Al substituting for Si at the Σ9 (221)[1-10] symmetric tilt grain boundary in fluorite CoSi2, one Si atom replaced by solute per 1.27 nm² of GB, 2.7 Å from the boundary plane by r²SCAN (remark: not checked against measurements) => segregation energy from a substitutional site in bulk CoSi2 (negative if bound) -0.10 eV